Formula	Case	Functional	Remark	Result
a-In–Ga–Zn–O with cation ratio In:Ga:Zn = 5:1:6	30 In atoms, pristine, quenched model 6	HSE06 on r2SCAN geometries	such values missed their lab check, which had only other elements; a learned potential made the glass	mean absolute ¹¹⁵In NQCC (C_Q) over all In nuclei 203 MHz; mean absolute ¹¹⁵In quadrupolar coupling constant C_Q over the 17 sites coordinated by 5 O atoms 222 MHz; mean absolute ¹¹⁵In quadrupolar coupling constant C_Q over the 13 sites coordinated by 6 O atoms 177 MHz
amorphous In-Zn oxide (In:Zn = 1:2)	24 In atoms, defect-free, quenched sample 6	HSE06 on r2SCAN geometries	such values missed their lab check, which had only other elements; a learned potential made the glass	mean absolute ¹¹⁵In NQCC (C_Q) over all In nuclei 214 MHz; mean absolute ¹¹⁵In quadrupolar coupling constant C_Q over the 15 sites coordinated by 5 O atoms 226 MHz; mean absolute ¹¹⁵In quadrupolar coupling constant C_Q over the 9 sites coordinated by 6 O atoms 193 MHz
a-In–Ga–Zn–O with cation ratio In:Ga:Zn = 3:2:1	36 In atoms, pristine, quenched model 6	HSE06 on r2SCAN geometries	such values missed their lab check, which had only other elements; a learned potential made the glass	mean absolute ¹¹⁵In NQCC (C_Q) over all In nuclei 198 MHz; mean absolute ¹¹⁵In quadrupolar coupling constant C_Q over the 19 sites coordinated by 5 O atoms 192 MHz; mean absolute ¹¹⁵In quadrupolar coupling constant C_Q over the 16 sites coordinated by 6 O atoms 204 MHz
non-crystalline In-Zn oxide of metal composition In:Zn = 1:3	18 In atoms, pristine, quenched model 6	HSE06 on r2SCAN geometries	such values missed their lab check, which had only other elements; a learned potential made the glass	mean absolute ¹¹⁵In NQCC (C_Q) over all In nuclei 195 MHz; mean absolute ¹¹⁵In quadrupolar coupling constant C_Q over the 9 sites coordinated by 5 O atoms 168 MHz; mean absolute ¹¹⁵In quadrupolar coupling constant C_Q over the 8 sites coordinated by 6 O atoms 213 MHz